Calculated properties

formula & symmetry & case & theory & remark & E$_{surf}$ [J/m^2] \\
\hline
CuBa$_{2}$N$_{2}$ & I4/mmm, No. 139 & (100) face, 8.0 Å thick layer & DFT-PBEsol & - & 0.74 \\
BaZrN2 & P4/nmm & (100) surface, 10.3 Å film & DFT (r2SCAN) & - & 1.12 \\
InPdPt & C2/m, No. 12 & (010) face, 6.2 Å thick layer & DFT-PBEsol & - & 1.53 \\
IrRhNi2Al4 & R-3m & (11-20) surface, 8.3 Å film & r2SCAN+rVV10 & - & 1.89 \\
SnSi$_{4}$C$_{2}$Ge$_{3}$ & Imm2, No. 44 & (100) face, 5.2 Å thick layer & DFT-PBEsol & - & 1.07 \\
Zn$_{3}$Cu$_{2}$ & Fdd2, No. 43 & (100) face, 4.3 Å thick layer & PET-OMAD-S (machine-learned potential) & - & 1.08 \\
PtIr$_{5}$ & Cmmm, No. 65 & (010) face, 17.3 Å thick layer & vdW-DF-cx & doubtful: it includes the strain energy of another functional's geometry & 4.11 \\
GaIn$_{2}$As$_{2}$Sb & P$\bar{3}$m1, No. 164 & (10$\bar{1}$0) face, 10.2 Å thick layer & vdW-DF2 & doubtful: it includes the strain energy of another functional's geometry & -0.14 \\